DFT results

r2SCAN predicts that HfZr2Zn2 [#127] has an interband ε2 (0.5 eV) of 70, an interband ε2 (0.75 eV) of 39, an interband ε2 (1 eV) of 30, an interband ε2 (1.25 eV) of 20, an interband ε2 (1.5 eV) of 13 and an interband ε2 (2 eV) of 11.

HSE06 predicts that Ba2HoO3Cl [#129] (remark: 4f levels left out) has a theoretical band gap of 4.9 eV.